Calculated properties

Zr₂Zn₃Si (Pmm2), on the lattice of Zr2Zn3Ga; SevenNet-0 (machine-learned potential); lowest optical phonon frequency at Γ (imaginary shown as negative) 65.29 cm-1
Hf₂ZrS₆ (Cm); PET-OMAD-S (machine-learned potential); cell volume per atom 22 Å³ per atom
RhPt2Zn (Cmmm), -4.5% biaxial strain in the (001) plane; HSEsol (remark: without LO-TO splitting); highest Γ-point phonon frequency 269 cm-1
PoGa₂S₄ (I4/m), +2.4% biaxial strain in the (001) plane; PBEsol (remark: without LO-TO splitting); highest Γ-point phonon frequency 392 cm-1
Pt₅SiP (P4/mmm); MACE-MPA-0 (machine-learned potential); cell volume per atom 15 Å³ per atom
GaBNAs (P6̄m2); evGW@r2SCAN; calculated lowest direct bandgap 0.600 eV
LuNi₂P₂ (P3̄m1); r2SCAN; density of states N(E) averaged over approximately EF ± 0.2 eV 0.752 states/eV per atom; directionally averaged bare plasma frequency 4.829 eV; ħω_p,ab 5.065 eV; free-carrier plasma energy in the c direction 4.318 eV; (ρλ)_avg over directions 10.44 10⁻¹⁶ Ω m²; in-plane ρ0 × λ (⊥ c) 9.259 10⁻¹⁶ Ω m²
Cu₂ZnZrSe₄ (I4̄); PET-OMAD-S (machine-learned potential); E_f -0.6 eV/atom
Pb₅SSe₂Te₂ (R3m); TASK (remark: doubtful); CBM effective mass 0.18 mₑ
Cu₃BiSe₄ (I4̄2m); PBEsol; E_f -0.2 eV/atom
PtS₂Cl₂ (C2/m), +2.4% uniaxial strain along [010]; HSE06+D3; distance from sulfur to the furthest atom in its first coordination sphere 2.060 Å; mean lateral strain ε_lat -0.637 %
Cd3SnSe4 (I-42m); r2SCAN; cell volume per atom 31 Å³ per atom
Hf₂Pd (I4/mcm); vdW-DF3-opt1 (remark: doubtful: it includes the strain energy of another functional's geometry); E_f -0.5 eV/atom
RuPt (P6̄m2); LDA; E_f 0.1 eV/atom
ordered Mg₀.₂₅Zn₀.₇₅O (P4̄m2), +3% biaxial strain in the (001) plane; rigid-ion Morse (force field); strain energy Es 3.958 meV atom⁻¹; half-trace of the in-plane stress tensor (compression negative) 1.620 GPa
EuMn₂Bi₂ (P3̄m1); HSE12s (remark: not the ground state); calculated band gap 0.0 eV